Ba₂Au₅BiSb₂ (space group P-4m2); HSE06; density of electronic states g(E) within roughly 0.2 eV on either side of the Fermi level: 0.259 states/eV per atom
InGaCrAlO6 (space group R3), spins parallel; HISS; net spin moment: 0.30 μB/atom
In₂GaBSb₄ (space group I-42m); PBEsol; lowest Γ-point phonon frequency excluding acoustic modes (imaginary reported as negative): 46.43 cm^-1
Sb₂STe₂ (space group P2/m); LDA; cell volume per atom: 28.2 A^3/atom
NiOF₃ (space group C2/m), -1.6% uniaxial strain along [010]; r2SCAN+rVV10; cell volume per atom: 12.0 A^3/atom
ScBi2SeS3Cl (space group Cm), -0.75% biaxial strain in the (001) plane; PET-OMat-S+D3(BJ) (machine-learned potential) (remark: doubtful: it relaxed to a cell whose proportions differ from the given one's by over 8%); ΔE vs. the undeformed cell: 1.242 meV/atom; avg. in-plane stress (+ = tension): -1.029 GPa
Ca₂Ir₃As₄ (space group P4mm); LDA; E_f: -0.65 eV per atom
WNb₆ (space group I4/mmm); SevenNet-l3i5 (machine-learned potential); E_f: -0.02 eV per atom